r²SCAN+rVV10 run on bare β-Si3N4 (0001) surface, surface Si atom (bonded to 3 N, and to N of the adsorbate; 0.3 Å below the adsorbate-free surface's top heavy atom) beside intact adsorbed pyridine, coverage 0.67 per nm² (remark: the surface is metastable, as it has a lower form) finished: d_min(Si–N) = 1.73 Å, largest bond length d(Si–N) = 1.76 Å, length of the Si-N bond to the adsorbed species = 1.75 Å